Computed values

InGaZnO4 (amorphous, low density, 5.24 g/cm³), Zn atom (with a share of the trapped electrons; neighbours O at 1.92 and 1.95 Å; nearest metal In at 2.53 Å; 2.09 Å from the defect) at an O vacancy (charge 0; the missing O was bonded to 2 In and 1 Zn; nearest metals In at 1.8 Å, Zn at 2.1 Å, In at 2.5 Å, Ga at 3.1 Å and Ga at 3.6 Å) / HSE06 ΔSCF on r2SCAN geometries (remark: not checked against measurements; a learned potential made the glass) / core-level Zn 2p binding-energy shift (relative to its element's mean in the defect-free film): 0.60 eV